Computed values

BaNi(SO4)2 in C2/m, No. 12 (evaluated at temperature T = 300 K) was studied in r²SCAN+U, where its lattice thermal conductivity along the a axis within a single 100 nm grain equals 1.4 W/(m K), its b-axis lattice thermal conductivity of a single 100 nm grain equals 2.2 W/(m K) and its lattice contribution to the thermal conductivity along c within one grain of size 100 nm equals 1.1 W/(m K).
FeRh6Cu in P4/mmm, No. 123 was studied in r²SCAN+SOC, where its Fe orbital moment for magnetization along the c axis equals 0.055 Bohr magnetons, its Cu orbital moment for magnetization along the c axis equals 0.009 Bohr magnetons, its orbital moment μL of Fe with magnetisation parallel to [110] equals 0.062 Bohr magnetons and its orbital moment μL of Cu with magnetisation parallel to [110] equals 0.005 Bohr magnetons.
La6Ir2AsSe3 in C2/m, No. 12 was studied in r²SCAN+rVV10, where its iridium electric field gradient (Vzz) equals 13.2 ×10²¹ V/m², its EFG asymmetry (Ir) equals 0.86, its Ir NQCC (absolute value) equals 261 MHz and its max. NQR freq. (Ir) equals 146 MHz.
Within r²SCAN+rVV10, orthorhombic SrBi2Ta2O9(100) on orthorhombic BaI2(100) is found to have a W_sep of 0.41 J/m².
Within r2SCAN, Hf2Pd2GaBi in I-42d, No. 122 is found to have a polaron effective mass mp* (holes) of 0.71 mₑ.
RhBi3Te in P21/m, No. 11 was studied in r²SCAN+rVV10, where its stiffness matrix element C25 equals 1.1 GPa.
197Au Mössbauer spectroscopy of K2AuP in Cmcm, No. 63 was studied in r²SCAN+rVV10, where its quadrupole splitting ΔEQ of Au equals -6.11 mm/s, its gold electric field gradient (Vzz) equals -57.4 ×10²¹ V/m² and its EFG asymmetry (Au) equals 0.14.
A Ti-on-Li antisite defect (TiLi) in Li2Ti6O13 in C2/m, No. 12 (at the allowed chemical potentials that minimize its formation energy) was studied in r²SCAN with HSE06 band edges, where its E_form (EF at midgap) equals -1.65 eV.